First-principles data

Formula & Case & Theory & Remark & Activation barrier (from the adsorbed state) [eV] \\
\hline
amorphous SiO2 surface with an OH density of 4.1 nm⁻² & reaction O-H* + RuCp2 → O-Ru(C5H5)* + CpH (RuCp2 = bis(cyclopentadienyl)ruthenium), cell footprint 1.45 nm² & ωB97M-V//r2SCAN+rVV10 & r2SCAN+rVV10 missed its lab check on barriers; one patch of a glass that a learned potential made; the adsorbed and transition states count from slightly different forms of the surface; the reference surface relaxed to a lower form; the slab has a lower form & 1.87 \\